Formula  Symmetry  Method  Result
Al₆P₄AsSb  Cm  PBE  formation energy from the elements -0.5 eV per atom
ZrSiC₂  P3m1  PET-MAD-S 1.6 (machine-learned potential)  average volume per atom 13 Å3/atom